{"formula": "Pt4BiSb3Se4", "sg": "Cm", "xc": "DFT (r2SCAN)", "formation energy per atom [eV per atom]": -0.4}
{"formula": "Mg3Ag2Y2", "sg": "C2/m", "xc": "DFT-PBEsol", "formation energy per atom [eV per atom]": -0.3}
{"formula": "Ga2Cd3La2", "sg": "C2/m", "xc": "SevenNet-0 (machine-learned potential)", "formation energy per atom [eV per atom]": -0.5}
{"formula": "Ge3Si3C8", "sg": "R3m", "xc": "PET-OMAD-S (machine-learned potential)", "formation energy per atom [eV per atom]": 0.3}
{"formula": "Cu4Y3Si2", "sg": "C2/m", "xc": "hybrid DFT (HSE06)", "remark": "doubtful: it includes the strain energy of another functional's geometry", "formation energy per atom [eV per atom]": -0.6}
{"formula": "FeCoScGe2", "sg": "I-4m2", "xc": "DFT-PBEsol", "formation energy per atom [eV per atom]": -0.5}
{"formula": "Pd3Si4", "sg": "C2/m", "xc": "revTPSS", "remark": "doubtful: it includes the strain energy of another functional's geometry", "formation energy per atom [eV per atom]": -0.4}
{"formula": "RbKCs2As6", "sg": "Fmm2", "xc": "DFT (r2SCAN)", "formation energy per atom [eV per atom]": -0.6}
{"formula": "Fe4Co5", "sg": "I4/mmm", "xc": "r2SCAN+rVV10", "formation energy per atom [eV per atom]": -0.2}
{"formula": "K2CsAsO4", "sg": "I-42m", "xc": "SevenNet-l3i5 (machine-learned potential)", "formation energy per atom [eV per atom]": -1.7}
{"formula": "Sn2FeZrHf5", "sg": "Amm2", "xc": "DFT (r2SCAN)", "formation energy per atom [eV per atom]": -0.3}
{"formula": "Cu8Pd", "sg": "I4/mmm", "xc": "DFT-PBEsol", "formation energy per atom [eV per atom]": 0.0}
{"formula": "Al8W3Mo3", "sg": "Amm2", "xc": "PET-MAD-S 1.6 (machine-learned potential)", "formation energy per atom [eV per atom]": -0.1}
{"formula": "AgPd2Y4", "sg": "R-3m", "xc": "hybrid DFT (HSE06)", "remark": "doubtful: it includes the strain energy of another functional's geometry", "formation energy per atom [eV per atom]": -0.6}
{"formula": "Ru5Mo2", "sg": "R-3m", "xc": "vdW-DF3-opt1", "remark": "doubtful: it includes the strain energy of another functional's geometry", "formation energy per atom [eV per atom]": 0.1}
{"formula": "ZnAgZr4", "sg": "P4/mmm", "xc": "SevenNet-0 (machine-learned potential)", "formation energy per atom [eV per atom]": -0.1}